Calculated properties

fcc Pt(111) deposited on orthorhombic InGaN₂(010) [wurtzite (10-10)]; r²SCAN+rVV10; shortest distance across 2.08 Å; interface dipole 1.13 eV
cubic FeRh(100) deposited on trigonal Te(101̄0); r²SCAN+rVV10; shortest distance across 2.59 Å; interface dipole -0.27 eV